DFT results

crystal & symmetry & system & functional & remark & result \\
\hline
diamond-cubic germanium & Fd-3m, #227 & N substitutional next to a C substitutional, total spin moment of 1 μB in the -2 charge state and 0 μB in the -3 charge state & DD-r2SCAN & it has rearranged away from the named sites; one charge is never the lowest (negative U); depends on the cell's size & generalized coordinate change ΔQ, charge states -2/-3 2.54 amu^½ Å; max. atomic displacement, -2/-3 0.12 Å \\
trigonal ditungsten carbide (W$_2$C) & P-31m, #162 & Ca diffusing by the vacancy mechanism, on the W sublattice, in a pair with one W vacancy & DFT (r2SCAN) & this method missed its lab check & activation energy of diffusion at a fixed vacancy concentration 2.95 eV \\
hexagonal La$_2$O$_3$(0001), initially bare, with 3.3 O per nm² each replaced by 2 F & - & in-plane supercell area: 1.20 nm2 & r2SCAN+rVV10 & a rebuilt layer, which a real surface needn't reach & vacuum potential energy step change from the unmodified surface, relative to the deep-slab potential -0.39 eV \\
α-quartz SiO2 & P3221 & Ge on Si's site next to interstitial Li, charge 0, spin 1/2, about C1 symmetry, nucleus: O with 1 Si at 1.60 Å and 1 Ge at 1.78 Å, 1.78 Å from the atom with the most spin & DD-PBE0 on HSE06 geometries & this charge is never the stable one & isotropic ¹⁷O HFCC -69.3 MHz; A$_{dip}$(¹⁷O) (A∥ = A$_{iso}$ + 2A_dip) -11.2 MHz; ¹⁷O nuclear quadrupole coupling e²Qq/h -5.83 MHz; N↑ − N↓ in the atom's Voronoi cell 0.066 electrons \\
hydroxylated bixbyite In$_2$O$_3$(111) surface with 3.4 bridging OH groups per nm² & - & C atom (in C4H12NSi; bonded to 2 H, N and C; one of 2 alike) of the adsorbed product of the step O-H* + SiH2(NEt2)2 → O-SiH2(NEt2)* + HNEt2, surface concentration Γ = 0.56 nm⁻² & r2SCAN ΔSCF on r2SCAN+rVV10 geometries & its lab check passed, but had no case like this; the product may have lower forms & C 1s BE (vs. E$_{vac}$ of the adsorbate-free surface, one-point calibration to experiment) 289.99 eV \\
(2×1)-reconstructed Si$_{0.5}$Ge$_{0.5}$(100) with each dimer atom capped by a single H & - & surface Si atom (bonded to 3 Ge, and to B of the adsorbate; level with the adsorbate-free surface's top heavy atom) beside the adsorbed product of the step Si-H* + BCl3 → Si-BCl2* + HCl, surface concentration Γ = 0.82 nm⁻² & r2SCAN on r2SCAN+rVV10 geometries & one random arrangement of the alloy; the product may have lower forms & ground-state q$_{Bader}$(Si) 0.82 e; QTAIM charge of Si in the presence of the core hole, including the hole's charge -0.50 e \\
bixbyite yttrium oxide & - & Zn at the Y position, charge 0, spin 1/2, on the Y site with 6 O at a mean 2.28 Å, about C1 symmetry, nucleus: Y with 6 O at 2.22 to 2.33 Å, 2.33 Å from the atom with the most spin & PBEsol on HSE06 geometries & a lower, rearranged state exists; the isotropic part lacks core polarization & ⁸⁹Y isotropic hyperfine coupling constant 4.95 MHz; ⁸⁹Y uniaxial hyperfine constant (A∥ − a$_{iso}$)/2 -0.13 MHz \\
regular Zr-O bond near the interface of amorphous-SiO$_2$-supported orthorhombic Hf$_{0.5}$Zr$_{0.5}$O$_2$(100) & - & 0.6 Å into the orthorhombic Hf0.5Zr0.5O2 from interface 1, total charge 0, reaction: Zr-O + H2 → Zr-H + H-O & r2SCAN+rVV10 & one path at one site in one model; not checked against measurements & energy of the initial state with respect to the neutral site plus free H$_2$ -0.01 eV; E$_{TS}$ relative to neutral site + H$_2$(g) 1.62 eV; relative energy of the final state (zero: separated neutral site and H$_2$ gas molecule) 0.84 eV \\
aqueous conversion of [Mo(C6H4O2)(OH)2(H2O)2] (distorted octahedral, triplet, ligand bound by 2 phenolic O) to [MoO(C6H4O2)(H2O)3] (octahedral, singlet, ligand bound by 2 phenolic O) & - & balanced by liquid water; ligand, in any protonation state: catecholate & PBE0-D3(BJ)/SMD//B3LYP-D4 with no outer waters & not checked against measurements & standard Gibbs energy difference (products − reactants) at 25 °C 31.2 kJ/mol \\
clean (100) surface of MgO & - & surface O atom (bonded to 5 Mg, and to B of the adsorbate; 0.3 Å above the adsorbate-free surface's top heavy atom) beside reacted B2H6 (rearranged), surface concentration Γ = 0.71 nm⁻² & r2SCAN on r2SCAN+rVV10 geometries & other products may be lower & ground-state q$_{Bader}$(O) -1.67 e; QTAIM charge of O in the presence of the core hole, including the hole's charge -0.96 e \\
amorphous In-Ga-Zn-O (In:Ga:Zn = 5:1:6) & - & O atom (bonded to 1 In and 3 Zn; 3.04 Å from the defect) at an O vacancy (charge 0; the missing O was bonded to 2 In and 2 Zn; nearest metals In at 1.6 Å, In at 1.9 Å, Zn at 2.3 Å, Zn at 2.7 Å and Zn at 2.9 Å) & LAK on r2SCAN geometries & such values missed their lab check; a learned potential made the glass & oxygen-17 quadrupolar coupling C_Q 1.57 MHz \\
non-crystalline In-Zn oxide of metal composition In:Zn = 1:2 & - & O atom (bonded to 2 In and 1 Zn; to 2 In and 2 Zn without the defect; 2.94 Å from the defect) at interstitial H (charge -1; as a hydroxyl; nearest metals Zn at 2.5 Å, Zn at 2.5 Å, In at 2.7 Å, In at 2.9 Å and Zn at 3.0 Å) & DFT (r2SCAN) & such values missed their lab check; a learned potential made the glass; it may ionize in a larger cell; metals trap two of the electrons, and in HSE06 such forms are almost never as stable as charge +1; includes a lasting rearrangement of the glass & oxygen-17 quadrupolar coupling C_Q 3.58 MHz; quadrupole asymmetry parameter η 0.45 \\
tetragonal hafnium silicate (HfSiO$_4$) & I4$_1$/amd, #141 & Ni at the Si position & hybrid DFT (HSE06) & less sure for a partly filled d or f shell; the host's gap may be too narrow; this method missed its lab check & (1+/0) charge transition level above the VBM 0.49 eV; (1+/0) charge transition level below the CBM 6.75 eV; (0/1-) charge transition level above the VBM 1.28 eV; (0/1-) charge transition level below the CBM 5.97 eV; (1-/2-) charge transition level above the VBM 3.59 eV; (1-/2-) charge transition level below the CBM 3.66 eV \\
OH-terminated anatase TiO$_2$(001) with 4.7 terminal OH groups per nm² & - & reaction OH* + phenol → OPh* + H2O (surface group's replacement), 1.28 nm² simulation cell & HSE06-D3(BJ)//r2SCAN+rVV10 & not checked against measurements & adsorption energy before reaction, E(adsorbed) − E(separated) -1.04 eV; net reaction energy including product desorption, from separated reactants to separated products -0.29 eV; energy of the adsorbed products relative to the separated reactants, before desorption -0.50 eV; ΔE$_{des}$ of the gaseous product 0.21 eV \\
gas-phase reaction CpRh(C4H6) + HI → Rh(CH$_2$CHCHCH$_2$)I + C5H6 & - & - & r2SCAN-D4//ωB97X-D3(BJ) & the same calculation in ωB97M-V missed its lab check on transition metals' reaction enthalpies & molar reaction enthalpy Δ$_r$H at T = 298 K 63.5 kJ/mol \\
Zn$_2$SnO$_4$ (P$_{4122}$):Ge_Zn 12.5%, 3.1×10²¹ cm⁻³ & - & neutral impurity under periodic boundary conditions, site surrounded by 4 O, site-symmetry group 2, cell held at the undoped r2SCAN lattice, without spin-orbit coupling & LAK on r2SCAN geometries & not checked against measurements; another form is close in energy, and other methods may prefer it & theoretical average in-gap impurity band energy relative to the VBM 2.04 eV; theoretical E$_{min}$ − E$_{VBM}$ for the impurity band in the gap 0.99 eV; theoretical top of the impurity band in the band gap, measured from the valence band maximum 2.55 eV; filling fraction of the dopant-induced band in the gap 100 %; weight of the in-gap impurity states on the Ge site 31 %; contribution of the atoms neighboring Ge to the in-gap impurity band 49 % \\